Calculated properties

α-cristobalite SiO2(101) surface with 4.9 single silanol groups per nm², band of the Hf-O stretch of OH bonded to Hf (mixed with the motion of the slab's own bonds; one mode per cell) at the reacting site after the step O-HfBr3* + H2O → O-HfBr2(OH)* + HBr (earlier: HfBr4 binds at O-H and loses Br as HBr), cell covering 1.6 square nanometres by PBEsol (remark: not checked against measurements; the product may have lower forms; less sure, as it couples to atoms that were held; rough, from few k-points) => infrared intensity (per cell, summed over both in-plane directions) 15 km/mol